First-principles data

Task: estimate the r²SCAN+rVV10 result for the reaction WF6 → WF5* + F* at a full inhibitor layer of bis(dimethylamino)dimethylsilane (bound by SiMe2(NMe2)2 → SiC4H12N* + C2H6N*; 1.3 per nm²), less one molecule per cell, on bare W(110) (1.48 nm² cell).
Answer: d_short(W-F) of the reacting pairs at the TS 2.27 Å, TS W···F distance, longer reacting contact 2.54 Å and transition-state W–W separation at the reaction centre 2.70 Å